DFT results

We ran PBEsol ΔSCF on HSE06 geometries on a Si atom (bonded to 4 O at 1.57 to 1.71 Å; 3.2 Å from the defect's centre; 2.0 Å into the amorphous SiO2 from the interface) at a Si dangling bond (backed by three C) (charge +1; 0.6 Å into the 4H-SiC from the interface) in a stack of SiO2 on 4H-SiC(1-100) (remark: atoms' shifts narrowly missed their lab check; one small model of the interface; the frozen core made Si's shifts 12% too large in test molecules) and found that its change in the same atom's Si 2p binding energy on introducing the defect is 1.18 eV, its initial-state contribution to the Si 2p core-level shift relative to the same atom without the defect is 1.22 eV and its Si 2p chemical shift due to final-state effects, relative to the same atom in the defect-free system is -0.04 eV.